Simulation summary

formula & symmetry & functional & E(VB) − E(VB−1) [eV] \\
\hline
C14H16CdCl4N2 & P21/c, #14 & r2SCAN+rVV10 & 0.00 \\
Br6LiLuRb2 & Fm-3m, #225 & r2SCAN+rVV10 & 0.00 \\
CsH2PtRb & R3m, #160 & r2SCAN+rVV10 & 0.00 \\
LiLa4AlO8 & Cmmm & r²SCAN & 0.09 \\